First-principles data

compound, space group, system, method, remark, highest stable charge [e], lowest stable charge [e]
3C-CSi, F-43m, tungsten interstitial (W_{i}), DD-RSH-CAM, a lower state may be missing; this method missed its lab check, 4, 0.00